Within r2SCAN, Ti5ZnBi3 (P63/mcm) is found to have an average Bader charge of Ti of 1.03 e, an average Bader charge of Zn of -0.99 e and an average Bader charge of Bi of -1.38 e.